First-principles data

According to PET-OMat-S (machine-learned potential), the (11-20) surface plane of LaPt4CuGa2 (R-3m, rhombohedral) (10.6 Å slab) has an E_surf of 1.14 J m⁻².
At the HSE12s level, the (010) surface of Cs2Cu2SSe (Amm2) (8.0 Å film) (remark: doubtful: it includes the strain energy of another functional's geometry) shows an E_surf of 0.28 J m⁻².
At the DFT (PBEsol) level, the (001) surface of TaCuGe (Pnma) (7.4 Å film) shows an E_surf of 2.18 J m⁻².
According to PET-OMat-S (machine-learned potential), the (001) surface plane of Pt2Cu5 (C2/c, monoclinic) (6.8 Å slab) has an E_surf of 1.86 J m⁻².
According to r2SCAN meta-GGA, the (110) surface plane of RhPt (I41/amd, tetragonal) (9.5 Å slab) has an E_surf of 2.35 J m⁻².
According to DFT (PBEsol), the (101) surface plane of Zr4ZnSb (P4/mcc, tetragonal) (4.3 Å slab) has an E_surf of 1.50 J m⁻².
According to HSE06 hybrid DFT, the (111) surface plane of RhIn2 (Fm-3m, cubic) (3.6 Å slab) (remark: doubtful: it includes the strain energy of another functional's geometry) has an E_surf of 0.89 J m⁻².
According to HSE06 hybrid DFT, the (100) surface of Ti5Ge (Cmmm) (5.8 Å film) (remark: doubtful: it includes the strain energy of another functional's geometry) has an E_surf of 1.83 J m⁻².
According to r2SCAN meta-GGA, the (001) surface plane of Ta3Nb8 (C2/m, monoclinic) (18.6 Å slab) has an E_surf of 2.66 J m⁻².
At the SOGGA level, the (10-10) surface plane of Ta2PtAl3 (P63/mmc, hexagonal) (8.9 Å slab) (remark: doubtful: it includes the strain energy of another functional's geometry) shows an E_surf of 2.35 J m⁻².
According to PET-OMat-S (machine-learned potential), the (11-20) surface plane of Pb4SnS5 (R-3m, rhombohedral) (6.2 Å slab) has an E_surf of 0.44 J m⁻².
At the HISS level, the (010) surface plane of BaCaCdAs2 (Cmc21, orthorhombic) (8.8 Å slab) (remark: doubtful: it includes the strain energy of another functional's geometry) shows an E_surf of 0.69 J m⁻².
According to revTPSS, the (100) surface plane of Cs4Cl3Br (I4/mmm, tetragonal) (10.5 Å slab) (remark: doubtful: it includes the strain energy of another functional's geometry) has an E_surf of 0.07 J m⁻².
According to r²SCAN+D3(BJ), the (10-10) surface plane of SrCu3Si2 (P63/mmc, hexagonal) (10.4 Å slab) has an E_surf of 1.60 J m⁻².
At the PET-OMat-S (machine-learned potential) level, the (110) surface of YbHg (Pm-3m) (10.4 Å film) shows an E_surf of 0.83 J m⁻².
According to EAM (force field), the (001) surface of PtAu (P4/nmm) (8.1 Å film) has an E_surf of 0.22 J m⁻².